DFT results

polar o-phase (Pca21) HfO2 (100) film with 6 layers of metal ions and vacuum on both sides, polar axis c, 1×2 cell, bare, 1 La for Hf and 1 F for O per 51 Å² cell, dopants in the second cation layer by r²SCAN on r²SCAN+rVV10 geometries (remark: the same calculation in r2SCAN+rVV10 missed its lab check) → ΔE_seg referenced to the film's central layers (negative if exothermic) -0.290 eV per La